Computed values

When Cu2Te2Se (C2/m, no. 12) (constrained to the Ag2Te2Se lattice) is calculated with hybrid DFT (HSE06), the electronic DOS in a window of about ±0.2 eV centered on the Fermi energy is 0.440 states/eV per atom.
We ran DFT (r2SCAN) on SrSi2 (P63mc) (remark: doubtful: two programs disagree under PBEsol) and found that its intraband plasma frequency ω_p (isotropic average) is 2.068 eV.
When ZnFe2Y3 (P4/mmm, no. 123) is calculated with hybrid DFT (HSE06) (remark: doubtful), the formation enthalpy is -0.10 eV per atom.
When BaCdPb (P63/mmc) is calculated with mBEEF, the formation enthalpy is -0.63 eV per atom.
When K2Se2P2TeS (P1, no. 1) is calculated with DFT (PBEsol), the v_t (polycrystal) is 1.189 km/s and the θ_D from the mean sound velocity is 124.4 K.
We ran MACE-MPA-0 (machine-learned potential) on L12 FeNi3 (Pm-3m, no. 221) (biaxially strained by -1.2% in the (001) plane) and found that its lowest zone-centre optic mode frequency (negative when imaginary) is 194.8 1/cm.
When SnPtScLi (F-43m, no. 216) is calculated with HSEsol, the computed energy gap is 1.11 eV.
When Ga3MgSr (I-4m2, no. 119) (constrained to the SrMgAl3 lattice) is calculated with hybrid DFT (HSE06), the computed energy gap is 0.00 eV.
We ran mBEEF on Sn2Au2InCu (R3m, no. 160) (constrained to the AgInAu2Sn2 lattice) and found that its electronic DOS in a window of about ±0.2 eV centered on the Fermi energy is 0.329 states/eV per atom.
When In3Pd2Pt (P4/mmm, no. 123) is calculated with WC, the electronic DOS in a window of about ±0.2 eV centered on the Fermi energy is 0.385 states/eV per atom.
We ran r²SCAN+rVV10 on TaWS3Te (P3m1) and found that its electronic DOS in a window of about ±0.2 eV centered on the Fermi energy is 0.427 states/eV per atom.
We ran SOGGA on ScNa2O6Cl (R-3, no. 148) (remark: without LO-TO splitting) and found that its highest phonon wavenumber at q = 0 (without LO–TO splitting) is 766 1/cm.